DFT results

## AlNbO4 (I41md)
r2SCAN results
calculated density: 4.93 g cm⁻³
cohesive energy of the solid: 6.60 eV/atom

## Hf3MoN6 (Ibca)
r2SCAN results
calculated density: 9.73 g cm⁻³
formation energy with respect to competing phases: 66 meV per atom
cohesive energy of the solid: 6.72 eV/atom